Computed values

compound & space group & system & functional & best focus (BF) difference between two pitches on the photomask [nm] & contrast of the reticle's dense line/space pattern [%] \\
\hline
Ti$_{2}$InO$_{5}$ & No. 12 & gap: HSE06 & Meep, on r2SCAN with the gap of HSE06 & 6.3 & 99.1 \\